According to GGA-PBEsol, YInCO (P6$_3$mc) has a calculated band gap of 1.1 eV.
At the r²SCAN level, LiBaCaCuO$_4$ (Pmmm) (1 + 1 superlattice) shows a hole mass (harmonic mean over directions) of 1.033 m_e.
At the r²SCAN-L level, FeNi$_5$ (Cmmm) shows a magnetic moment of 1.0 μB/atom.
At the GW (G0W0 from HSE06) level, Na$_4$SiGeO$_6$ (Cm) (1 + 1 superlattice) shows a calculated band gap of 6.8 eV.
According to r²SCAN, YNi2In (Pmma) has an elastic Debye temperature of 322.6 K.
According to r²SCAN, SrMgPH (P$\bar{6}$m2) (remark: doubtful: the cell's symmetry or starting geometry may have kept it from a lower structure) has an electron effective mass of 0.35 m_e.
According to HISS+SOC, La$_2$Pd$_4$Sb$_2$AsP (P2$_1$/m) (2 + 2 superlattice) has a calculated band gap of 0.0 eV.
According to r²SCAN, Co$_2$Ir$_2$Rh (P4/m) (1 + 1 superlattice) has a density of 15.47 g/cm³, a mean distance to the nearest neighbour of 2.595 Å, a lattice constant a of 5.954 Å, a lattice constant c of 3.666 Å, a mean distance from Ir to its 12 nearest neighbours of 2.644 Å and a mean distance from Co to its 12 nearest neighbours of 2.633 Å.
At the r²SCAN level, Zr$_4$SiGe (P4/nbm) (1 + 1 superlattice) shows a volume of 20 Å³/atom.
According to MACE-MPA-0 (machine-learned potential), HfZrNi$_2$Si$_2$Ge$_2$ (Pmm2) (1 + 1 superlattice) has a bulk modulus of 124 GPa.
According to PET-OMat-S (machine-learned potential), MoSi2-type Au2Al (I4/mmm) has a shear modulus (Hill average) of 25.86 GPa, a Young's modulus (Hill average) of 72.59 GPa, an elastic constant C11 of 139.2 GPa, an elastic constant C12 of 107.7 GPa, an elastic constant C13 of 117.1 GPa and an elastic constant C33 of 192.4 GPa.
At the TM level, SrNiSnGe2 (I4mm) shows a density of states within about 0.4 eV of the Fermi level of 0.369 states/eV per atom.
According to PET-MAD-S 1.6 (machine-learned potential), zirconium digermanide (Cmcm) has a formation energy of -0.6 eV/atom.
At the LDA level, Mg$_2$ZnAl$_2$ (P2/m) (remark: doubtful: it includes the strain energy of another functional's geometry) shows a formation energy of 0.1 eV/atom.
At the PBEsol+DMFT level, VCrN (P$\bar{3}$1m) (2 + 2 superlattice) shows a largest lasting moment of a d shell in the paramagnet of 0.559 μB, a largest instantaneous moment of a d shell of 2.084 μB and a mass enhancement of the quasiparticles of 1.525.
According to r²SCAN, Ca$_2$Pd$_4$SnGeSi$_2$ (P4mm) (2 + 2 superlattice) has a volume of 19 Å³/atom.